Simulation summary

## SnGeO2 (space group Cmc21), at 4.5 GPa
GLLB-SC results
computed smallest direct gap: 2.822 eV

## calcite-type gallium borate, (0001) biaxial strain, ε∥ = +2.4%, ε⊥ = 0
HSE06@PBE results
computed smallest direct gap: 5.361 eV